* reaction Rh(acac)3(g) + 9 O2(g) → Rh(s) + 9 CO2(g) + 6 CO(g) + 21/2 H2(g), acac: acetylacetonate: r2SCAN+rVV10//rev-vdW-DF2 (remark: this method missed its lab check, putting depositions too far uphill) electronic contribution to the reaction energy -24.01 eV, free energy change of the reaction at 200 °C, 1 bar of each gas -36.11 eV, free energy change of the reaction at 300 °C, 1 bar of each gas -38.17 eV, free energy change of the reaction at 400 °C, 1 bar of each gas -40.24 eV
* reaction MoOCl4(g) + 2 CH3OH(g) → Mo(s) + 2 HCHO(g) + 1/2 O2(g) + 4 HCl(g): optB88-vdW//rev-vdW-DF2 (remark: this method missed its lab check, putting depositions too far uphill) electronic contribution to the reaction energy 5.76 eV, free energy change of the reaction at 200 °C, 1 bar of each gas 2.97 eV, free energy change of the reaction at 300 °C, 1 bar of each gas 2.50 eV, free energy change of the reaction at 400 °C, 1 bar of each gas 2.03 eV
* the reaction Ir(acac)3(g) + 6 HCHO(g) → Ir(s) + 9/2 C2H4(g) + 12 CO(g) + 15/2 H2(g), acac: acetylacetonate: optB88-vdW//rev-vdW-DF2 (remark: this method missed its lab check, putting depositions too far uphill) electronic contribution to the reaction energy 11.74 eV, free energy change of the reaction at 200 °C, 1 bar of each gas -2.25 eV, free energy change of the reaction at 300 °C, 1 bar of each gas -4.72 eV, free energy change of the reaction at 400 °C, 1 bar of each gas -7.18 eV
* reaction RuCp2(g) + 10 O2(g) → Ru(s) + 10 CO2(g) + 5 H2(g): RPBE//rev-vdW-DF2 (remark: this method missed its lab check, putting depositions too far uphill) electronic contribution to the reaction energy -40.02 eV, free energy change of the reaction at 200 °C, 1 bar of each gas -42.65 eV, free energy change of the reaction at 300 °C, 1 bar of each gas -43.09 eV, free energy change of the reaction at 400 °C, 1 bar of each gas -43.54 eV
* the reaction CoCp(CO)2(g) + 2 SiH4(g) → CoSi2(s) + 5/2 C2H2(g) + 2 CO(g) + 4 H2(g): rev-vdW-DF2 (remark: this method missed its lab check, putting depositions too far uphill) electronic contribution to the reaction energy 5.22 eV, free energy change of the reaction at 200 °C, 1 bar of each gas 1.23 eV, free energy change of the reaction at 300 °C, 1 bar of each gas 0.49 eV, free energy change of the reaction at 400 °C, 1 bar of each gas -0.26 eV
* reaction 10 NiAl(s) + [Al(N(CH3)2)3]2(g) → 2 Ni5Al3(s) + 6 AlN(s) + 3 C(s) + 9 CH4(g): rev-vdW-DF2 (remark: this method missed its lab check, putting depositions too far uphill) electronic contribution to the reaction energy -14.63 eV, free energy change of the reaction at 200 °C, 1 bar of each gas -19.82 eV, free energy change of the reaction at 300 °C, 1 bar of each gas -20.74 eV, free energy change of the reaction at 400 °C, 1 bar of each gas -21.63 eV